Simulation summary

HSE gives Al3PtCo2 [P4/mmm] a volume per atom of 12.2 Å³/atom.
r²SCAN gives WV2CrN4 [P-6m2] (-1.5% strain applied along the [0001] axis) a volume per atom of 8.8 Å³/atom.
PET-OMAD-S (machine-learned potential) predicts that Hg3Mg3S4Se2 [P3m1] has a volume per atom of 25.1 Å³/atom.
r2SCAN+rVV10 gives GaV2C [P6_3/mmc] (+1% strain applied along the [1-100] axis) a volume per atom of 11.8 Å³/atom.